Task: estimate the vdW-DF-cx result for cuprite cuprous oxide (at 4 GPa).
Answer: theoretical minimum direct band gap 0.574 eV
Measurements on Cu2O (Pn-3m) at ambient pressure find a band gap of 2.2 eV (direct).